At the ωB97X-D3(BJ) level, the gas-phase protolysis Sc(Me-amd)Cp2 + N2H4 → Sc(Me-amd)(NH2NH)Cp + CpH (Me-amd: N,N'-dimethylacetamidinate) shows a length of the new scandium–nitrogen bond in the first reaction product of 2.00 Å, a Mayer's bond order for the new scandium-nitrogen bond in the first-listed product of 1.15, a Hirshfeld charge of Sc in the first product of 0.46 e, a H-C bond length in the second product (bond formed by the reaction) of 1.11 Å and a Mayer bond index for the H-C bond formed in the second product of 0.92.
At the ωB97X-D3(BJ) level, the product complex of the gas-phase protolysis Sc(Me-amd)3 + CH3OH → Sc(Me-amd)2(CH3O) + HMe-amd (singlet; HMe-amd: N,N'-dimethylacetamidine, Me-amd: N,N'-dimethylacetamidinate) shows a d(Sc–N) for the bond broken by the reaction of 2.27 Å, a Mayer bond index of the Sc-N bond that the reaction cleaves of 0.37, a d(H–O) for the bond broken by the reaction of 1.71 Å, a Mayer bond index of the H-O bond that the reaction cleaves of 0.10, a r(Sc–O) for the bond made in the reaction of 1.98 Å and a Mayer bond index of the Sc-O bond that the reaction creates of 0.63.
At the B3LYP-D4/C-PCM level, the first activated complex in the rupture of the Sc-N bond of the ScN model cluster ScF2(H2O)-NHSc(OH)2(H2O) by the combined action of HF and H3O⁺ in aqueous medium (3 further explicit waters, etchant at 1 mol/L, its parts already together, a path on which the metal first binds the new group; at this point: Sc-F forms) shows a Sc–N distance to the leaving group of 2.166 Å, a magnitude of the unstable-mode frequency of 115 cm⁻¹, a r(Sc–F, forming) of 2.971 Å and an entering group–reaction centre–leaving group angle of 92 degrees.
At the ωB97X-D3(BJ) level, the product complex of the gas-phase ligand exchange Sc(N(CH3)2)3 + Zn(C2H5)2 → Sc(N(CH3)2)2(C2H5) + Zn(N(CH3)2)(C2H5) (2S+1 = 1) shows a d(Sc–N) for the bond broken by the reaction of 2.17 Å, a Mayer bond index of the Sc-N bond that the reaction cleaves of 0.49, a d(Zn–C) for the bond broken by the reaction of 4.75 Å, a Mayer bond index of the Zn-C bond that the reaction cleaves of 0.00, a r(Sc–C) for the bond made in the reaction of 2.19 Å and a Mayer bond index of the Sc-C bond that the reaction creates of 0.98.